We ran optB88-vdW//rev-vdW-DF2 on the dissociation of adsorbed CH3CH2OH into adsorbed CH2CH2OH and H on Ru(0001) at an EtCp precoverage of 1.9 nm⁻² (cell cross-section 1.59 nm^2) (remark: the same calculation in rev-vdW-DF2 missed its lab check on clean surfaces' barriers) and found that its activation barrier from the adsorbed reactant is 0.99 eV and its reverse activation barrier from the separately adsorbed products is 1.05 eV. We ran rev-vdW-DF2 on CO2* dissociation to CO* + O* on O/Mo(110) with an initial coverage of 6.2 O atoms/nm² (cell cross-section 1.12 nm^2) (remark: this method missed its lab check on clean surfaces' barriers; the layer rearranges into a higher form than its reference, and a lower one may exist) and found that its activation barrier from the adsorbed reactant is 0.27 eV, its reverse activation barrier from the separately adsorbed products is 1.78 eV and its energy of the transition state less that on the clean surface, both relative to the gas is 0.64 eV. When the formation of SiH2OC(CH3)(CHC(CH3)(O))* and H* from SiH3OC(CH3)(CHC(CH3)(O))* on the IrSi(011) surface terminated by Si atoms (axes chosen so that b < a < c) is calculated with optB88-vdW//rev-vdW-DF2 (remark: the same calculation in rev-vdW-DF2 missed its lab check; a lower, chelated state may have been missed; the saddle has no imaginary mode on a rigid slab; it probably has a faster way to split; the saddle is mainly another motion than the bond's breaking), the activation barrier from the adsorbed reactant is 0.02 eV. We ran r²SCAN+rVV10//rev-vdW-DF2 on AlCl2F* → AlClF* + Cl* on the Al-terminated Al3Ta(110) surface (remark: the same calculation in rev-vdW-DF2 missed its lab check) and found that its activation barrier from the adsorbed reactant is 0.73 eV and its energy of the transition state relative to the gas-phase reactant is -1.85 eV. We ran optB88-vdW//rev-vdW-DF2 on the CH3NH* → CH2NH* + H* step on ruthenium/silicon-terminated CsCl-type RuSi(110) (remark: the same calculation in rev-vdW-DF2 missed its lab check) and found that its activation barrier from the adsorbed reactant is 1.05 eV. We ran r²SCAN+rVV10//rev-vdW-DF2 on the reaction Ir(CH2CHCH2)* → Ir(CH2CCH2)* + H* on Ir(211) (remark: the same calculation in rev-vdW-DF2 missed its lab check) and found that its activation barrier from the adsorbed reactant is 0.67 eV. We ran r²SCAN+rVV10//rev-vdW-DF2 on (CH3)3CNH2* → (CH3)3CNH* + H* on W(110) (remark: the same calculation in rev-vdW-DF2 missed its lab check) and found that its activation barrier from the adsorbed reactant is 0.77 eV and its energy of the transition state relative to the gas-phase reactant is -0.83 eV. We ran RPBE//rev-vdW-DF2 on the reaction RhCp(CO)* → Rh(Cp)* + CO* on Rh(211) and found that its activation barrier from the adsorbed reactant is 0.34 eV. We ran RPBE//rev-vdW-DF2 on NH2* → NH* + H* on the Si-terminated NiSi2(111) surface and found that its activation barrier from the adsorbed reactant is 1.78 eV. We ran RPBE//rev-vdW-DF2 on the MoO(a) → Mo(a) + O(a) dissociation step on the Si-terminated (112) facet of tetragonal MoSi2 (remark: the saddle has no imaginary mode on a rigid slab; a much lower path may exist) and found that its activation barrier from the adsorbed reactant is 1.39 eV. When CH3CCH* → CH3CC* + H* on Al/Co-terminated CoAl(110) is calculated with r²SCAN+rVV10//rev-vdW-DF2 (remark: the same calculation in rev-vdW-DF2 missed its lab check; the slab's lower magnetic state isn't used), the activation barrier from the adsorbed reactant is 1.08 eV and the energy of the transition state relative to the gas-phase reactant is -2.24 eV. When AlFI* → AlF* + I* on the Al-terminated Al3Ti(110) surface is calculated with rev-vdW-DF2 (remark: this method missed its lab check; the top lies below the separated reactants or products), the activation barrier from the adsorbed reactant is 0.23 eV.